According to PET-OMAD-S (machine-learned potential), HfTaMo2 (P4/mmm) has an incompressibility of 171 GPa.
According to MACE-MPA-0 (machine-learned potential), the barium indium niobium oxide Ba4InNbO8 (C2/m, monoclinic) has an incompressibility of 96 GPa.
According to DFT-LDA, YPdBi (F-43m) (on the lattice of YNiBi) has an incompressibility of 160 GPa.
According to MACE-MPA-0 (machine-learned potential), the Co-Ni-Cu compound Co2NiCu (I4/mmm, tetragonal) has an incompressibility of 190 GPa.